{"formula": "MgZn2F6", "sg": "P-31m", "case": "at 4 GPa", "xc": "r2SCAN", "lowest optical phonon at the zone centre (negative if imaginary) [cm⁻¹]": 71.48, "mean electronic relative permittivity": 2.274, "long-wavelength refractive index (mean over directions)": 1.508, "birefringence (extraordinary less ordinary index)": -0.041}
{"formula": "HfOsIrAl", "sg": "F-43m, No. 216", "xc": "PBEsol", "lowest optical phonon at the zone centre (negative if imaginary) [cm⁻¹]": 174.5}
{"formula": "Ba2In", "sg": "I4/mcm, No. 140", "xc": "HSE06", "lowest optical phonon at the zone centre (negative if imaginary) [cm⁻¹]": -34.83}
{"formula": "Na3In2GaO6", "sg": "P-31m, No. 162", "case": "-2% uniaxial strain along [0001]", "xc": "PBEsol", "lowest optical phonon at the zone centre (negative if imaginary) [cm⁻¹]": 87.41, "mean electronic relative permittivity": 3.824, "long-wavelength refractive index (mean over directions)": 1.956, "birefringence (extraordinary less ordinary index)": -0.233}
{"formula": "Si2Ge3C", "sg": "Imm2, No. 44", "xc": "LDA", "lowest optical phonon at the zone centre (negative if imaginary) [cm⁻¹]": 98.21}
{"formula": "AgCuAsO4", "sg": "I-4", "case": "+4.5% shear strain between [100] and [001]", "xc": "r2SCAN", "lowest optical phonon at the zone centre (negative if imaginary) [cm⁻¹]": 77.37}
{"formula": "V3Zn", "sg": "Pm-3n", "xc": "r2SCAN", "lowest optical phonon at the zone centre (negative if imaginary) [cm⁻¹]": 106.0}
{"formula": "Sr2PdAl", "sg": "R3m", "xc": "PET-OMat-S (machine-learned potential)", "lowest optical phonon at the zone centre (negative if imaginary) [cm⁻¹]": 73.44}
{"formula": "Co2N", "sg": "Pnnm, No. 58", "case": "+2.4% biaxial strain in the (001) plane, other dimensions held", "xc": "HSE06", "lowest optical phonon at the zone centre (negative if imaginary) [cm⁻¹]": -33.01}
{"formula": "RbMgBi", "sg": "P4/nmm, No. 129", "case": "-2.25% biaxial strain in the (110) plane", "xc": "B1WC", "lowest optical phonon at the zone centre (negative if imaginary) [cm⁻¹]": 52.97}
{"formula": "Hf3Si2", "sg": "P4/mbm, No. 127", "case": "-1% biaxial strain in the (001) plane", "xc": "PBEsol", "lowest optical phonon at the zone centre (negative if imaginary) [cm⁻¹]": 97.48}
{"formula": "tetragonal BiOI", "sg": "P4/nmm, No. 129", "xc": "rev-vdW-DF2", "lowest optical phonon at the zone centre (negative if imaginary) [cm⁻¹]": 50.01}
{"formula": "Li2RhO2F", "sg": "P-3m1, No. 164", "xc": "PBEsol", "lowest optical phonon at the zone centre (negative if imaginary) [cm⁻¹]": 111.5, "mean electronic relative permittivity": 5.253, "long-wavelength refractive index (mean over directions)": 2.292, "birefringence (extraordinary less ordinary index)": -0.766}
{"formula": "Ga5BP6", "sg": "Pmm2, No. 25", "xc": "GFN1-xTB (tight binding)", "lowest optical phonon at the zone centre (negative if imaginary) [cm⁻¹]": 67.87}
{"formula": "RbAlPH", "sg": "P6_3mc, No. 186", "xc": "PBEsol", "lowest optical phonon at the zone centre (negative if imaginary) [cm⁻¹]": 62.84, "mean electronic relative permittivity": 5.558, "long-wavelength refractive index (mean over directions)": 2.357, "birefringence (extraordinary less ordinary index)": -0.367}
{"formula": "HfV3", "sg": "Fm-3m, No. 225", "xc": "r2SCAN", "lowest optical phonon at the zone centre (negative if imaginary) [cm⁻¹]": 101.1}